Calculated properties

Within r2SCAN+U, with Eu²⁺ and U = 5 eV, EuSiF6 [R-3m] is found to have an energy position of the first unoccupied 4f state from r²SCAN+U of 14.7 eV and an energy position of the topmost occupied 4f state from r²SCAN+U of 3.7 eV.